## BN (F-43m), La migration by the vacancy mechanism, path: the lowest for long-range travel, on B's site, paired with a vacancy of B, charge -3
HSE06 results
remark: not checked against measurements
migration barrier: 5.07 eV
migration volume ΔV_m = ∂E_m/∂P: 0.2 Å^3
minimum ∂E_m/∂ε_biax over orientations, (001) plane, tensile strain positive: -141 meV/%
maximum ∂E_m/∂ε_biax over orientations, (001) plane, tensile strain positive: 203 meV/%
minimum strain derivative of the migration barrier over orientations, uniaxial stress along [110] (tensile strain positive): -160 meV/%
maximum strain derivative of the migration barrier over orientations, uniaxial stress along [110] (tensile strain positive): 194 meV/%

## Ti₂CN (I4₁/amd), Mgᵢ diffusion, ordered phase of the alloy
optB86b-vdW on r2SCAN geometries results
remark: not checked against measurements
migration energy along [100]: 1.08 eV
migration energy for three-dimensional diffusion: 1.37 eV
dissolution energy of Mg at the rate-limiting saddle point (reference: bulk magnesium): 9.75 eV

## diffusion of the pair of substitutional B and a vacancy on Si sites along the coincidence interface of tetragonal MoSi2(110) with Ta-terminated WC-type TaN(0001), 4:9 surface unit cells, twist angle 0.1°, in-plane strain in TaN of 2.8% and 2.5%
r2SCAN results
remark: this method missed its lab check; an idealized interface
migration energy along [1̄11]: 2.63 eV
migration energy in the plane, orthogonal to [1̄11]: 2.63 eV
lowest activation energy for migration along the boundary minus that in the bulk: 2.02 eV
migration barrier in the easiest direction minus the bulk's, plus the segregation energy: -0.61 eV

## NiSi₂ (nickel disilicide) (Fm3̄m), Nbᵢ diffusion
optB86b-vdW on r2SCAN geometries results
remark: not checked against measurements; a lower path may be missing
migration energy for three-dimensional diffusion: 5.00 eV
dissolution energy of Nb at the rate-limiting saddle point (reference: bulk niobium): 4.98 eV

## RuSi (ruthenium monosilicide) (Pm3̄m), vacancy-mediated manganese diffusion, substitutional on the Ru site, paired with V_Ru
PBEsol on r2SCAN geometries results
remark: not checked against measurements; an upper bound; sensitive to the numerical settings; activation energies built on it missed their lab check
migration energy for three-dimensional diffusion: 4.32 eV
maximum saddle-point energy of the dopant-moving jumps, with the lowest dopant–vacancy pair as zero: 4.32 eV

## CaF₂ (calcium fluoride) (Fm3̄m), Agᵢ diffusion, path: the lowest for long-range travel, charge 0
r2SCAN results
remark: not checked against measurements
migration barrier: 0.96 eV
migration volume ΔV_m = ∂E_m/∂P: -0.1 Å^3

## diffusion of the pair of substitutional Co and a vacancy on Ni sites along the (110) twin boundary in MnP-type NiSi
PBEsol results
remark: not checked against measurements
migration energy along [001]: 2.23 eV
migration energy along [11̄0]: 2.23 eV
lowest activation energy for migration along the boundary minus that in the bulk: -0.45 eV
migration barrier in the easiest direction minus the bulk's, plus the segregation energy: -0.84 eV

## α-quartz germanium dioxide, Sᵢ diffusion, path: the lowest for long-range travel along one line, charge 0
HSE06 results
remark: not checked against measurements
migration barrier: 1.19 eV

## HfC (Fm-3m), Nb migration by the interstitial mechanism
PBEsol on r2SCAN geometries results
remark: not checked against measurements
migration energy for three-dimensional diffusion: 1.29 eV
dissolution energy of Nb at the rate-limiting saddle point (reference: bulk niobium): 11.25 eV

## diffusion of the pair of substitutional S and a vacancy on Al sites in bulk CsCl-type RhAl
RPBE results
remark: not checked against measurements
migration energy: 1.87 eV

## W (tungsten) (Im3̄m), vacancy-mediated lanthanum diffusion, substitutional on the W site, paired with V_W
PBEsol on r2SCAN geometries results
remark: not checked against measurements
migration energy for three-dimensional diffusion: 2.71 eV
maximum saddle-point energy of the dopant-moving jumps, with the lowest dopant–vacancy pair as zero: 2.71 eV

## Mo (Im-3m), Ca migration by the vacancy mechanism, on Mo's site, paired with a vacancy of Mo
optB86b-vdW on r2SCAN geometries results
remark: not checked against measurements
migration energy for three-dimensional diffusion: 1.46 eV
maximum saddle-point energy of the dopant-moving jumps, with the lowest dopant–vacancy pair as zero: 0.27 eV
solute–vacancy binding enthalpy at 0 K (positive when the pair is bound): 0.50 eV